Computed values

We ran r2SCAN+rVV10 on Fe adsorbed on free-standing single-layer 2H-MoTe2 (remark: the same atoms are lower as another defect; not checked against measurements) and found that its binding energy of the free neutral atom to the sheet (positive if bound) is 1.67 eV. We ran hybrid DFT (HSE06) on interstitial Nb inside the layer in free-standing monolayer 2H-WSe2 (remark: the same atoms are lower as another defect; not checked against measurements) and found that its binding energy of the free neutral atom to the sheet (positive if bound) is 1.58 eV. When an adatom of Pt on free-standing monolayer 1T-ZrS2 is calculated with rev-vdW-DF2 (remark: not checked against measurements), the binding energy of the free neutral atom to the sheet (positive if bound) is 4.96 eV. When an interstitial of Fe within the atomic layer of free-standing single-layer InSe is calculated with rev-vdW-DF2 (remark: the same atoms are lower as another defect; not checked against measurements), the binding energy of the free neutral atom to the sheet (positive if bound) is 2.79 eV.